First-principles data

At the transition-state theory on rev-vdW-DF2//r2SCAN+rVV10 (no better than guessing on published processes) level, the initial uptake of bis(tert-butylimido)bis(dimethylamido)molybdenum after the inhibitor acetic acid (100 Pa; a full layer wherever it stays) on adsorbate-free TiN(100) paired with non-crystalline SiO2 bearing 4.1 OH per square nanometre (precursor partial pressure 10 Pa) (remark: this method missed its lab check on sticking probabilities; first steps on ideal surfaces, not a film's selectivity; one patch of a glass that a learned potential made; the limits are for a further step that takes 1 s or no time; the slab has a lower form; this approach missed its lab check on selectivity; uptake on SiO2 is rough; uptake on TiN(100) is rough) shows a lower limit of log10 of the uptake rate on TiN(100) over that on SiO2 at 150 °C of -44.8 and an upper limit of log10 of the uptake rate on TiN(100) over that on SiO2 at 150 °C of -39.7.